[HSE] Na2TiMoO6 (No. 2): net moment = 0.0 μB/atom
[r2SCAN+rVV10] LuHBr2 (R3m): net moment = 0.0 μB/atom
[r²SCAN] TiW2C3 (R-3m): net moment = 0.0 μB/atom
[r²SCAN] cementite-type Cr3C: net moment = 0.0 μB/atom
[r²SCAN] PdAg2H2 (No. 164): net moment = 0.0 μB/atom
[r²SCAN] silver hexacyanoiridate(III) (Ag3Ir(CN)6) (No. 229): net moment = 0.0 μB/atom
[r²SCAN] ScPd3H4 (No. 221): net moment = 0.0 μB/atom
[r2SCAN+rVV10] Ba2HOBr (Cmme): net moment = 0.0 μB/atom
[r2SCAN+rVV10] CsMnAs (No. 129): net moment = 0.0 μB/atom
[r²SCAN] ZrV2H3 (R-3) (remark: the magnetic order is undecided): net moment = 0.0 μB/atom
[r²SCAN] Li4Au2InGe (No. 115): net moment = 0.0 μB/atom
[r2SCAN+rVV10] Rb2I6BrCl (No. 1): net moment = 0.0 μB/atom
[r2SCAN+rVV10] CaPd2P2 (I4/mmm): net moment = 0.0 μB/atom
[GGA-PBEsol] Sm3TaO7 (No. 40) (remark: 4f moments left out): net moment = 0.0 μB/atom
[r2SCAN+rVV10] MgWN2 (P63/mmc): net moment = 0.0 μB/atom
[r2SCAN+D4] BIO2F2 (Cc): net moment = 0.0 μB/atom
[r2SCAN+rVV10] Rb2Ni3Se4 (No. 69): net moment = 0.0 μB/atom
[r2SCAN+rVV10] LiInI (P-1): net moment = 0.0 μB/atom
[r²SCAN] RePS (No. 14): net moment = 0.0 μB/atom
[r2SCAN+rVV10] ZrSCl (No. 156): net moment = 0.0 μB/atom
[HSE06+D3] cesium lead iodide dibromide (CsPbIBr2) (No. 74): net moment = 0.0 μB/atom
[r2SCAN+rVV10] CaMgGe (No. 62): net moment = 0.0 μB/atom
[r2SCAN+rVV10] Ba2AcAu3Si3 (No. 187): net moment = 0.0 μB/atom
[HSE] CsVTeO6 (No. 5): net moment = 0.0 μB/atom